| Formula | Space group | Case | Method | Remark | Result |
|---|---|---|---|---|---|
| YTaN2 | P3m1, No. 156 | P3m1 ordering, 38% unlike pairs | GGA-PBEsol | - | density of states within about 0.4 eV of the Fermi level 0.192 states/eV per atom; energy relative to the P63/mmc order 110.7 meV/atom |
| BeCd3Se2Te2 | Pmm2, No. 25 | - | SevenNet-l3i5 (machine-learned potential) | - | shear modulus (Hill average) 15.04 GPa; Young's modulus (Hill average) 40.32 GPa; Poisson's ratio (Hill average) 0.341; longitudinal speed of sound in a polycrystal 3.413 km/s; transverse speed of sound in a polycrystal 1.677 km/s; elastic Debye temperature 181.5 K |
| Zr2CuAsP | P3m1, No. 156 | under 10 GPa | v2-sregTM | - | density of states within about 0.2 eV of the Fermi level 0.504 states/eV per atom |
| Pb4H6Cl10Si4 | P-1 | - | HSE06+D3 | - | volume 27.9 Å³/atom |
| In2HgTe2 | P21/m | - | HSE | - | density of states within about 0.2 eV of the Fermi level 0.295 states/eV per atom |
| CrB3 | R-3m, No. 166 | - | PBEsol+DMFT | - | largest lasting moment of a d shell in the paramagnet 0.182 μB; largest instantaneous moment of a d shell 1.847 μB; mass enhancement of the quasiparticles 1.196 |
| Al4NP2As | P3m1, No. 156 | - | GFN1-xTB (tight binding) | - | volume 19.3 Å³/atom |
| Ti5Rh4Co | P4/mmm, No. 123 | - | rMS-RPBEl | doubtful | magnetic moment 0.08 μB/atom |
| K4In4As3P | P1, No. 1 | - | LDA | doubtful: the gap is so narrow that the bands may be inverted | electron effective mass 0.15 m_e |
| Au5Al3 | Cmmm, No. 65 | - | r²SCAN | - | density of states within about 0.2 eV of the Fermi level 0.211 states/eV per atom |
| CrMnPt6 | P4/mmm | +1% biaxial strain in the (110) plane | r²SCAN | - | lattice constant a 3.912 Å; lattice constant c 7.878 Å; density 17.60 g/cm³; mean distance to the nearest neighbour 2.740 Å; shortest distance from Pt to its first shell of neighbours 2.740 Å; longest distance from Pt to its first shell of neighbours 2.792 Å |
| RbMgAuTe2 | I-4m2, No. 119 | cell parameters taken from RbMgAgTe2 | GGA-PBEsol | - | mean distance to the nearest neighbour 3.030 Å; mean distance from the Au site to its 8 nearest neighbours 3.004 Å |
| UNi4Zn | F-43m | +2.4% biaxial strain in the (001) plane, other dimensions held | GGA-PBEsol | - | density of states within about 0.2 eV of the Fermi level 1.079 states/eV per atom; energy relative to the unstrained cell 17.73 meV/atom; mean in-plane stress, positive in tension 8.923 GPa |
| HfFe4Zn2Ge | P4/mmm, No. 123 | - | MACE-MPA-0 (machine-learned potential) | - | bulk modulus 137 GPa |
| HfZr2CoNi2Al3 | Amm2, No. 38 | - | GGA-PBEsol | - | calculated band gap 0.00 eV |
| AsTaO4 | P-4m2 | - | r²SCAN | doubtful | hole mass (harmonic mean over directions) 0.726 m_e |